At the r2SCAN ΔSCF on r2SCAN+rVV10 geometries level, a surface O atom (bonded to 2 H and Al; donating 2 H bonds to O; level with the adsorbate-free surface's top heavy atom; O-Al 1.79 Å) beside reacted acetic acid (split into C2H3O2 (on Al) and H (on O)) on AlN(0001) slab with a mixed top termination of 75% Al–OH and 25% Al–H₂O (coverage 1.00 per nm²) (remark: its lab check passed, but had no case like this; the slab has an unscreened polarization field; the surface is metastable, as it has a lower form; the slab's own field lowers the top's lines by roughly 0.55 eV against the substrate's; other products may be lower) shows a core-level O 1s binding energy (from the vacuum level of the adsorbate-free surface, calibrated to one measured line) of 537.14 eV. According to PBEsol ΔSCF on r2SCAN+rVV10 geometries, a surface O atom (bonded to H and Sn, and to In of the adsorbate; donating an H bond to O; 0.1 Å above the adsorbate-free surface's top heavy atom) beside the adsorbed product of the step O-InMe2* + H2O → O-InMe(OH)* + CH4 (earlier: InMe3 binds at O-H and loses Me as CH4) on hydroxylated rutile SnO₂(110) (OH_t 4.7 nm⁻², OH_br 4.7 nm⁻²) (coverage 0.78 per nm²) (remark: its lab check passed, but had no case like this; the product may have lower forms) has a core-level O 1s binding energy (from the vacuum level of the adsorbate-free surface, calibrated to one measured line) of 537.27 eV and a core-level O 1s binding-energy shift (relative to the substrate's own line) of 1.33 eV. According to r2SCAN ΔSCF on r2SCAN+rVV10 geometries, an O atom (bonded to H and C, and to Hf of the surface; donating an H bond to O) of intact adsorbed iPrOH on hydroxylated m-HfO₂(001) at a bridging OH coverage of 7.6 nm⁻² (coverage 0.95 per nm²) (remark: its lab check passed, but had no case like this) has a core-level O 1s binding energy (from the vacuum level of the adsorbate-free surface, calibrated to one measured line) of 538.34 eV, a core-level O 1s binding-energy shift (relative to the substrate's own line) of 3.04 eV, an initial-state part of the O 1s shift (relative to the substrate's own line) of 1.78 eV and a final-state (screening) part of the O 1s shift (relative to the substrate's own line) of 1.26 eV. According to HSE06 ΔSCF on r2SCAN+rVV10 geometries, an O atom (in C2H4O2; bonded to H and C) of reacted acetic acid (inserted into a surface Si-Si bond) on adsorbate-free Si(111) (2×2) surface with adatoms and rest atoms (coverage 0.65 per nm²) (remark: the real surface's full reconstruction is left out; other products may be lower) has a core-level O 1s binding energy (from the vacuum level of the adsorbate-free surface, calibrated to one measured line) of 536.58 eV. At the r2SCAN ΔSCF on r2SCAN+rVV10 geometries level, a surface O atom (bonded to 2 Zr, and to Zn of the adsorbate; level with the adsorbate-free surface's top heavy atom) beside intact adsorbed ZnEt2 on bare m-ZrO₂(1̄11) surface (coverage 0.75 per nm²) (remark: its lab check passed, but had no case like this) shows a core-level O 1s binding energy (from the vacuum level of the adsorbate-free surface, calibrated to one measured line) of 534.43 eV, a core-level O 1s binding-energy shift (relative to the substrate's own line) of -0.72 eV, an initial-state part of the O 1s shift (relative to the substrate's own line) of -0.77 eV and a final-state (screening) part of the O 1s shift (relative to the substrate's own line) of 0.05 eV. At the PBEsol ΔSCF on r2SCAN+rVV10 geometries level, an O atom (bonded to C, and to 2 W of the surface; one of 2 alike) of intact adsorbed W(CO)6 on clean W(110) surface (coverage 0.88 per nm²) (remark: its lab check passed, but had no case like this; partly dissociated, with a bond stretched by over 18%; at best metastable, as a reacted form is lower) shows a core-level O 1s binding energy (from the Fermi level, calibrated to one measured line) of 531.47 eV. At the r2SCAN ΔSCF on r2SCAN+rVV10 geometries level, an O atom (in C11H10Co2O5; bonded to C, and to Ti of the surface; O-C 1.19 Å, O-surface Ti 2.28 Å; one of 3 alike) of the adsorbed product of the step CCTBA → CO* + C11H10Co2O5* (CCTBA dissociates at its Co-C bond) on bare TiN(100) surface (coverage 0.86 per nm²) (remark: its lab check passed, but had no case like this; the product may have lower forms) shows a core-level O 1s binding energy (from the Fermi level, calibrated to one measured line) of 533.00 eV. At the HSE06 ΔSCF on r2SCAN+rVV10 geometries level, a surface O atom (bonded to Ga and In, and to Sn of the adsorbate; 0.3 Å below the adsorbate-free surface's top heavy atom) beside the adsorbed product of the step O-Sn(NMe2)3* + H2O → O-Sn(NMe2)2(OH)* + HNMe2 (earlier: Sn(NMe2)4 binds at O-H and loses NMe2 as HNMe2) on amorphous InGaZnO4 with 6.9 OH per nm² (coverage 0.86 per nm²) (remark: its lab check passed, but had no case like this; one small patch, and a learned potential made the glass; the surface is metastable, as it has a lower form; the product may have lower forms) shows a core-level O 1s binding energy (from the vacuum level of the adsorbate-free surface, calibrated to one measured line) of 534.91 eV and a core-level O 1s binding-energy shift (relative to the substrate's own line) of 0.37 eV. At the PBEsol ΔSCF on r2SCAN+rVV10 geometries level, a surface O atom (bonded to 3 Al, and to B of the adsorbate; level with the adsorbate-free surface's top heavy atom) beside intact adsorbed BH3 on clean α-Al₂O₃(0001) slab (coverage 0.73 per nm²) (remark: its lab check passed, but had no case like this) shows a core-level O 1s binding energy (from the vacuum level of the adsorbate-free surface, calibrated to one measured line) of 536.96 eV and a core-level O 1s binding-energy shift (relative to the substrate's own line) of 1.50 eV. At the RPBE ΔSCF on r2SCAN+rVV10 geometries level, a surface O atom (bonded to 3 Mo, and to Mo of the adsorbate; 0.1 Å above the adsorbate-free surface's top heavy atom) beside intact adsorbed MoOCl4 on 0.5 ML O(3-fold hollow)/Mo(110)-(2×1) (coverage 0.89 per nm²) (remark: its lab check passed, but had no case like this; partly dissociated, with a bond stretched by over 18%; at best metastable, as a reacted form is lower) shows a core-level O 1s binding energy (from the Fermi level, calibrated to one measured line) of 530.49 eV. According to PBEsol ΔSCF on r2SCAN+rVV10 geometries, a surface O atom (bonded to H and Ga, and to Zn of the adsorbate; 0.2 Å below the adsorbate-free surface's top heavy atom; one of 2 alike) beside the adsorbed product of the step O-H* + O-ZnEt* → (O)2Zn* + C2H6 (earlier: ZnEt2 binds at O-H and loses Et as C2H6) on hydroxylated β-Ga₂O₃(010) at a terminal OH coverage of 5.8 nm⁻² and a bridging OH coverage of 5.8 nm⁻² (coverage 0.73 per nm²) (remark: its lab check passed, but had no case like this; the product may have lower forms) has a core-level O 1s binding energy (from the vacuum level of the adsorbate-free surface, calibrated to one measured line) of 537.29 eV and a core-level O 1s binding-energy shift (relative to the substrate's own line) of 1.52 eV. At the r2SCAN ΔSCF on r2SCAN+rVV10 geometries level, an O atom (bonded to H and C, and to Pt of the surface) of intact adsorbed MeOH on clean Pt(111) surface (coverage 0.94 per nm²) shows a core-level O 1s binding energy (from the Fermi level, calibrated to one measured line) of 532.52 eV. According to PBEsol ΔSCF on r2SCAN+rVV10 geometries, a surface O atom (bonded to 3 Y, and to Mo of the adsorbate; 0.1 Å above the adsorbate-free surface's top heavy atom) beside intact adsorbed MoO2Cl2 on bare bixbyite Y2O3(111) (coverage 0.52 per nm²) (remark: its lab check passed, but had no case like this; partly dissociated, with a bond stretched by over 18%; at best metastable, as a reacted form is lower) has a core-level O 1s binding energy (from the vacuum level of the adsorbate-free surface, calibrated to one measured line) of 535.94 eV and a core-level O 1s binding-energy shift (relative to the substrate's own line) of 1.90 eV. According to r2SCAN ΔSCF, an O atom (bonded to 1 Si at 1.69 Å and 3 Hf at 2.28 to 2.50 Å; bonded to the added Si; 4.2 Å into the monoclinic HfO2(010) from the electrode's outer plane) at Si on Hf's site (3.6 Å into the monoclinic HfO2(010) from the electrode's outer plane) in a stack of O-enriched TiN(001)/monoclinic HfO₂(010)/TiN(001) heterostructure (O excess of 3.7 nm⁻²) (remark: atoms' shifts narrowly missed their lab check; one small model of the interface; includes a wider rearrangement of the stack; the oxide's binding energies are probably too high) has a core-level O 1s binding energy (from the Fermi level, calibrated to one measured line) of 531.77 eV. According to PBEsol ΔSCF on r2SCAN+rVV10 geometries, an O atom (in ClHOSn; bonded to H and Sn, and to Zn of the surface; donating an H bond to O) of the adsorbed product of the step O-SnCl3* + H2O → O-SnCl2(OH)* + HCl (earlier: SnCl4 binds at O-H and loses Cl as HCl) on hydroxylated wurtzite ZnO(0001), with 5.6 bridging OH per nm² (coverage 0.92 per nm²) (remark: its lab check passed, but had no case like this; the slab has an unscreened polarization field; the slab's own field lowers the top's lines by roughly 0.2 eV against the substrate's; the product may have lower forms) has a core-level O 1s binding energy (from the vacuum level of the adsorbate-free surface, calibrated to one measured line) of 534.46 eV and a core-level O 1s binding-energy shift (relative to the substrate's own line) of 0.94 eV. According to r2SCAN ΔSCF on r2SCAN+rVV10 geometries, an O atom (in Cl2HOV; bonded to H and V; accepting an H bond from O) of the adsorbed product of the step O-VCl3* + H2O + H2O → O-VCl2(OH)* + HCl + H2O (earlier: VCl4 binds at O-H and loses Cl as HCl) on low-cristobalite SiO₂ (101) facet terminated by single silanols at 4.9/nm² (coverage 0.61 per nm²) (remark: its lab check passed, but had no case like this; the product may have lower forms) has a core-level O 1s binding energy (from the vacuum level of the adsorbate-free surface, calibrated to one measured line) of 537.91 eV, a core-level O 1s binding-energy shift (relative to the substrate's own line) of -0.06 eV, an initial-state part of the O 1s shift (relative to the substrate's own line) of 0.55 eV and a final-state (screening) part of the O 1s shift (relative to the substrate's own line) of -0.61 eV. According to HSE06 ΔSCF on r2SCAN+rVV10 geometries, a surface O atom (bonded to H and Ti, and to Ti of the adsorbate; donating an H bond to O; 0.2 Å below the adsorbate-free surface's top heavy atom) beside the adsorbed product of the step O-H* + TiF4 → O-TiF3* + HF on hydroxyl-covered anatase TiO₂(001) with a terminal OH density of 4.7 × 10¹⁴ cm⁻² (coverage 0.78 per nm²) (remark: its lab check passed, but had no case like this; the real surface's full reconstruction is left out; the product may have lower forms) has a core-level O 1s binding energy (from the vacuum level of the adsorbate-free surface, calibrated to one measured line) of 536.97 eV and a core-level O 1s binding-energy shift (relative to the substrate's own line) of 1.21 eV. According to PBEsol ΔSCF on r2SCAN+rVV10 geometries, a surface O atom (bonded to Ta, and to Hf of the adsorbate; 1.0 Å below the adsorbate-free surface's top heavy atom) beside the adsorbed product of the step O-H* + O-Hf(NMe2)3* → (O)2Hf(NMe2)2* + HNMe2 (earlier: Hf(NMe2)4 binds at O-H and loses NMe2 as HNMe2) on amorphous Ta2O5 with 4.7 OH per nm² (coverage 0.79 per nm²) (remark: its lab check passed, but had no case like this; one small patch, and a learned potential made the glass; the surface is metastable, as it has a lower form; the product may have lower forms) has a core-level O 1s binding energy (from the vacuum level of the adsorbate-free surface, calibrated to one measured line) of 534.71 eV and a core-level O 1s binding-energy shift (relative to the substrate's own line) of -0.63 eV. At the PBEsol ΔSCF on r2SCAN+rVV10 geometries level, a surface O atom (bonded to 3 In, and to Zn of the adsorbate; 0.4 Å below the adsorbate-free surface's top heavy atom) beside the adsorbed product of the step O-ZnEt* + H2O → O-Zn(OH)* + C2H6 (earlier: ZnEt2 binds at O-H and loses Et as C2H6) on hydroxylated (111) surface of bixbyite-type In₂O₃ with a bridging OH coverage of 3.4 nm⁻² (coverage 0.56 per nm²) (remark: its lab check passed, but had no case like this; the product may have lower forms) shows a core-level O 1s binding energy (from the vacuum level of the adsorbate-free surface, calibrated to one measured line) of 534.36 eV and a core-level O 1s binding-energy shift (relative to the substrate's own line) of 0.31 eV. At the HSE06 ΔSCF on r2SCAN+rVV10 geometries level, an O atom (in CH4AlO; bonded to H and Al, and to La of the surface; accepting 2 H bonds from O) of the adsorbed product of the step O-AlMe2* + H2O → O-AlMe(OH)* + CH4 (earlier: AlMe3 monomer binds at O-H and loses Me as CH4) on hydroxyl-terminated hexagonal La₂O₃(0001) with a surface OH density of 10.0 nm⁻² (coverage 0.83 per nm²) (remark: its lab check passed, but had no case like this; one of several forms of this termination; the surface is metastable, as it has a lower form; the product may have lower forms; a little less sure, as it converged slowly) shows a core-level O 1s binding energy (from the vacuum level of the adsorbate-free surface, calibrated to one measured line) of 535.87 eV. At the LAK ΔSCF on r2SCAN geometries level, an O atom (bonded to 3 W at 2.08 to 2.29 Å and 1 Zr at 2.22 Å; 1.4 Å from the defect's centre; 0.3 Å outside the electrode's outer plane that the polarization points towards) at a W vacancy (in the electrode's outer plane that the polarization points towards) in a stack of W(001)/orthorhombic Hf₀.₅Zr₀.₅O₂/W(001) stack with 6.0 extra O atoms per nm² (remark: atoms' shifts narrowly missed their lab check; one small model of the interface; the stack has a lower, rebuilt form; includes a wider rearrangement of the stack; atoms move off their sites; the oxide's binding energies are probably too high) shows a core-level O 1s binding energy (from the Fermi level, calibrated to one measured line) of 530.25 eV. According to RPBE ΔSCF on r2SCAN+rVV10 geometries, an O atom (bonded to C; O-C 1.17 Å; one of 6 alike) of intact adsorbed Co2(CO)8 on clean Cu(111) surface (coverage 1.14 per nm²) (remark: its lab check passed, but had no case like this; at best metastable, as a reacted form is lower) has a core-level O 1s binding energy (from the Fermi level, calibrated to one measured line) of 531.53 eV. According to PBEsol ΔSCF on r2SCAN+rVV10 geometries, an O atom (in CH2O; bonded to C, and to 2 Ta of the surface) of the adsorbed product of the step OMe* → H2C=O* + H* (earlier: OMe is adsorbed alone) on clean Ta(110) surface (coverage 0.81 per nm²) (remark: the product may have lower forms) has a core-level O 1s binding energy (from the Fermi level, calibrated to one measured line) of 531.69 eV. According to LAK ΔSCF on r2SCAN geometries, an O atom (bonded to 3 Hf at 2.02 to 2.22 Å; 2.6 Å from the defect's centre; 3.7 Å into the monoclinic HfO2(010) from the electrode's outer plane) at interstitial O (1.9 Å into the monoclinic HfO2(010) from the electrode's outer plane) in a stack of m-HfO₂(010) clad between Pt(111) electrode layers (remark: atoms' shifts narrowly missed their lab check; one small model of the interface; the oxide's binding energies are probably too high) has a core-level O 1s binding energy (from the Fermi level, calibrated to one measured line) of 529.62 eV. At the r2SCAN ΔSCF level, an added O atom (bonded to 6 Ti at 2.22 to 2.25 Å; 3.5 Å into the electrode from the electrode's outer plane that the polarization points towards) at O on N's site (3.5 Å into the electrode from the electrode's outer plane that the polarization points towards) in a stack of orthorhombic Hf0.5Zr0.5O2 between TiN(111) electrodes with 5.6 more O per nm² (remark: atoms' shifts narrowly missed their lab check; one small model of the interface; the oxide has a head-to-head domain wall) shows a core-level O 1s binding energy (from the Fermi level, calibrated to one measured line) of 531.26 eV. According to r2SCAN ΔSCF on r2SCAN+rVV10 geometries, an O atom (in HO2; bonded to H and O; accepting an H bond from O, donating an H bond to N) of the adsorbed product of the step NH2* + H2O2 → OOH* + NH3 on amorphous Si₂N₂O (NH₂: 1.7 nm⁻², OH: 3.4 nm⁻², NH: 3.4 nm⁻²) (coverage 0.85 per nm²) (remark: its lab check passed, but had no case like this; one small patch, and a learned potential made the glass; the surface is metastable, as it has a lower form; the product may have lower forms; less sure, as electrons probably drifted into a level that the hole pulls down) has a core-level O 1s binding energy (from the vacuum level of the adsorbate-free surface, calibrated to one measured line) of 538.66 eV, a core-level O 1s binding-energy shift (relative to the substrate's own line) of 2.30 eV and a final-state (screening) part of the O 1s shift (relative to the substrate's own line) of 0.47 eV. At the r2SCAN ΔSCF on r2SCAN+rVV10 geometries level, an O atom (bonded to Ru, and to Si of the surface; one of 2 alike) of intact adsorbed RuO4 on (100) surface of Si₀.₅Ge₀.₅ with each dimer capped by OH at silicon and H at germanium, the groups alternating sides along the row (coverage 0.82 per nm²) (remark: its lab check passed, but had no case like this; one random arrangement of the alloy; at best metastable, as a reacted form is lower; a bond of the surface opens; less sure, as electrons probably drifted into a level that the hole pulls down) shows a core-level O 1s binding energy (from the vacuum level of the adsorbate-free surface, calibrated to one measured line) of 534.91 eV. According to PBEsol ΔSCF on r2SCAN+rVV10 geometries, an O atom (bonded to C and Hf; one of 2 alike) of intact adsorbed Hf(OtBu)4 on Ru(0001) with a quarter monolayer of atomic oxygen adsorbed at hcp hollows in a (2×2) arrangement (coverage 0.57 per nm²) (remark: its lab check passed, but had no case like this; a bond of the surface opens) has a core-level O 1s binding energy (from the Fermi level, calibrated to one measured line) of 530.60 eV. According to PBEsol ΔSCF on r2SCAN geometries, an O atom (bonded to 2 Hf at 1.89 to 2.12 Å and 1 Ta at 2.22 Å; 3.1 Å from the defect's centre; 2.0 Å into the monoclinic HfO2(001) from the electrode's outer plane) at Cl on O's site (2.2 Å into the monoclinic HfO2(001) from the electrode's outer plane) in a stack of monoclinic HfO2(001) between TaN(001) electrodes (remark: atoms' shifts narrowly missed their lab check; one small model of the interface; the stack has a lower, rebuilt form; the oxide's binding energies are probably too high) has a core-level O 1s binding energy (from the Fermi level, calibrated to one measured line) of 531.74 eV. According to HSE06 ΔSCF on r2SCAN+rVV10 geometries, a surface O atom (bonded to H and Ga, and to Al of the adsorbate; donating an H bond to O; level with the adsorbate-free surface's top heavy atom; one of 2 alike) beside the adsorbed product of the step O-H* + AlMe3 → O-AlMe2* + CH4 on GaN(0001) slab with a mixed top termination of 75% Ga–OH and 25% Ga–H₂O (coverage 0.95 per nm²) (remark: its lab check passed, but had no case like this; the slab has an unscreened polarization field; the surface is metastable, as it has a lower form; the slab's own field lowers the top's lines by roughly 0.2 eV against the substrate's; the product may have lower forms) has a core-level O 1s binding energy (from the vacuum level of the adsorbate-free surface, calibrated to one measured line) of 537.00 eV. According to HSE06 ΔSCF on r2SCAN+rVV10 geometries, a surface O atom (bonded to 4 Mg, and to W of the adsorbate; 0.5 Å above the adsorbate-free surface's top heavy atom) beside intact adsorbed W(NtBu)2(NMe2)2 on bare MgO(100) surface (coverage 0.57 per nm²) (remark: its lab check passed, but had no case like this) has a core-level O 1s binding energy (from the vacuum level of the adsorbate-free surface, calibrated to one measured line) of 534.19 eV and a core-level O 1s binding-energy shift (relative to the substrate's own line) of 0.49 eV. At the RPBE ΔSCF on r2SCAN+rVV10 geometries level, an O atom (in Cl2MoO; bonded to Mo, and to Si and Co of the surface) of reacted MoOCl4 (split into Cl2MoO (on Co and Si), Cl (on Si) and Cl (on Co and Si)) on bare CoSi2(111), ending in a Si-Co-Si trilayer (coverage 0.91 per nm²) (remark: its lab check passed, but had no case like this; other products may be lower) shows a core-level O 1s binding energy (from the Fermi level, calibrated to one measured line) of 530.53 eV.